{"formula": "La3TaSeS6", "sg": "P6_3, no. 173", "case": "Ca-on-La substitution (Ca_La)", "xc": "the study of a defect (r2SCAN, against HSE06's band edges, with one trapped carrier's self-interaction removed)", "E_f(defect) at EF = (EV + EC)/2 for the most favorable chemical potentials [eV]": 0.82}
{"formula": "InGa3O6", "sg": "P-1", "case": "interstitial H", "xc": "the study of a defect (r2SCAN, against HSE06's band edges)", "E_f(defect) at EF = (EV + EC)/2 for the most favorable chemical potentials [eV]": -0.38}
{"formula": "sulvanite-type Cu3TaSe4", "sg": "P-43m, no. 215", "case": "Hf-on-Ta substitution (Hf_Ta)", "xc": "the study of a defect (r2SCAN, against HSE06's band edges)", "E_f(defect) at EF = (EV + EC)/2 for the most favorable chemical potentials [eV]": 0.03}
{"formula": "BeAlGeN3", "sg": "Cmc2_1, no. 36", "case": "B-on-Ge substitution (B_Ge)", "xc": "the study of a defect (r2SCAN, against HSE06's band edges, with one trapped carrier's self-interaction removed)", "E_f(defect) at EF = (EV + EC)/2 for the most favorable chemical potentials [eV]": 1.64}
{"formula": "IrSbPS4Br3", "sg": "P-1, no. 2", "case": "Si-on-P substitution (Si_P)", "xc": "the study of a defect (r2SCAN+rVV10, against HSE06's band edges)", "E_f(defect) at EF = (EV + EC)/2 for the most favorable chemical potentials [eV]": 0.72}
{"formula": "Li2SiS3", "sg": "Cmc2_1, no. 36", "case": "P-on-S substitution (P_S)", "xc": "the study of a defect (r2SCAN+rVV10, against HSE06's band edges)", "E_f(defect) at EF = (EV + EC)/2 for the most favorable chemical potentials [eV]": 0.94}
{"formula": "CsSmS2", "sg": "P6_3/mmc, no. 194", "case": "P-on-S substitution (P_S)", "xc": "the study of a defect (r2SCAN+rVV10, against HSE06's band edges)", "E_f(defect) at EF = (EV + EC)/2 for the most favorable chemical potentials [eV]": 1.51}
{"formula": "K2NiF4-type Ca2GeO4", "sg": "I4/mmm", "case": "interstitial Cl", "xc": "the study of a defect (r2SCAN, against HSE06's band edges, with one trapped carrier's self-interaction removed)", "E_f(defect) at EF = (EV + EC)/2 for the most favorable chemical potentials [eV]": 3.94, "Cl_i formation energy (EF at midgap, elemental Cl reference) [eV]": 2.40}